Formula; Space group; System; Method; Remark; Ideal strength in tension (first peak of the true stress vs. strain curve) [GPa]; Engineering strain at the peak of the tensile stress–strain curve [%]; Relative change in theoretical tensile strength σth vs. the pure host [%]
Si; Fd-3m; ordered alloy with carbon at a site fraction x = 1/16 on the silicon sublattice, neutral Si15C cell of symmetry F-43m, in tension along [111], other stresses relaxed; DFT (PBEsol); "not checked against measurements; the structure may change to another form before the highest stress; earlier instabilities weren't tested"; 16.6; 17.5; -17.7